Computed values

[r2SCAN] CaLaPdSi3 (space group Fmmm): heat of formation = -0.9 eV per atom
[r2SCAN] PaIrPd2 (space group P4/mmm): heat of formation = -0.8 eV per atom
[r2SCAN] AuZn7 (space group Fm-3m): heat of formation = 0.0 eV per atom
[r2SCAN+rVV10] C6H12Cl2GeSe2 (space group Cmc21): heat of formation = -0.2 eV per atom